DFT results

Calculations on Au2Ag6As (Immm) with WC (remark: doubtful: it includes the strain energy of another functional's geometry) yield a ΔHf of 0.01 eV per atom.
With rSCAN, we obtain for tetragonal strontium cadmium oxide SrCdO2 (No. 123) (remark: doubtful: it includes the strain energy of another functional's geometry) a ΔHf of -2.09 eV per atom.
Calculations on tetragonal cerium gold silicide CeAu2Si2 (No. 139) with OFR2 yield a ΔHf of -0.60 eV per atom.
Calculations on FePtSi (P63/mmc) with r2SCAN yield a ΔHf of -0.36 eV per atom.
Calculations on CrSn2 (I4/mcm) with SevenNet-0 (machine-learned potential) yield a ΔHf of 0.07 eV per atom.
With mBEEF, we obtain for orthorhombic Ta3Hf2W3 intermetallic (No. 71) (remark: doubtful: it includes the strain energy of another functional's geometry) a ΔHf of 0.05 eV per atom.
With HSE06, we obtain for orthorhombic Ga6AlPSb6 (No. 44) (remark: doubtful: it includes the strain energy of another functional's geometry) a ΔHf of -0.28 eV per atom.
With r2SCAN, we obtain for EuMg5 (F-43m) a ΔHf of -0.03 eV per atom.
Calculations on rhombohedral AlMoCo10 intermetallic (No. 148) with r2SCAN (remark: doubtful: it includes the strain energy of another functional's geometry) yield a ΔHf of 0.05 eV per atom.
Calculations on monoclinic tin tantalum niobium telluride SnTaNbTe6 (No. 8) with rev-vdW-DF2 (remark: doubtful: it includes the strain energy of another functional's geometry) yield a ΔHf of -0.26 eV per atom.
Calculations on rhombohedral Cd2InSbO6 (No. 146) with optPBE-vdW yield a ΔHf of -1.50 eV per atom.
Calculations on Co3Si (P63/mmc) with r2SCAN yield a ΔHf of -0.18 eV per atom.